Computed values

With r2SCAN+rVV10, we obtain for Cu5TeS4 (space group R-3m, No. 166) an atomic volume of 17.9 Å^3/atom.
With r2SCAN, we obtain for Co12Pd4N3 (space group I4/mmm, No. 139) a D_calc of 9.26 g/cm^3, an energy relative to the most stable decomposition products of 18 meV per atom, an E_coh of 4.60 eV atom⁻¹ and a DOS at the Fermi level of 0.67 per eV per atom.
Calculations on ScMoO4 (space group Pbcn, No. 60) with r2SCAN+U yield a spin-spiral energy gain over the lowest collinear state of 0.0 meV per magnetic atom, a fraction of the spin-twist energy cost canceled by competing exchange interactions of 0.00 %, an angular deviation δθ from collinearity for the nearest twisted spin pair in the magnetic spiral of 0.00 deg and a twist rate of the spin spiral of 0 ° per nm.
With r2SCAN+rVV10, we obtain for Cr2SnTe5 (space group R-3m, No. 166) a ΔHf of -0.34 eV atom⁻¹.
With r2SCAN, we obtain for a (210) slab of MgMn2Zn (space group Fm-3m, No. 225) a specific surface energy of 1.34 J/m².
Calculations on Mn4Rh3Pt (space group R-3m, No. 166) with r2SCAN yield a D_calc of 10.52 g/cm^3, an energy relative to the most stable decomposition products of -9 meV per atom, an E_coh of 4.88 eV atom⁻¹ and a DOS at the Fermi level of 0.31 per eV per atom.
With r2SCAN, we obtain for KLaSi (space group Pnma, No. 62) an atomic volume of 33.7 Å^3/atom.
With r2SCAN+U, we obtain for MnHfO3 (space group P63cm) a magnetisation with non-collinear order allowed of 0.00 T and an EFM − E_min (minimum over collinear and non-collinear orders) of 76 meV per magnetic atom.
With r2SCAN+rVV10, we obtain for La2PNSe4 (space group P2_1, No. 4) a ΔHf of -1.44 eV atom⁻¹.
With HSE06, we obtain for KCuVF7 (space group C2/c) a HSE06 mean altermagnetic band splitting of 0.074 eV.
With PBEsol, we obtain for kappa-Fe3AlC a D_calc of 6.81 g/cm^3, an energy relative to the most stable decomposition products of -46 meV per atom and a DOS at the Fermi level of 1.01 per eV per atom.
With r2SCAN, we obtain for Sr3ScInSb4 (space group Pmn2_1, No. 31) a D_calc of 4.80 g/cm^3, an energy relative to the most stable decomposition products of 45 meV per atom and an E_coh of 3.48 eV atom⁻¹.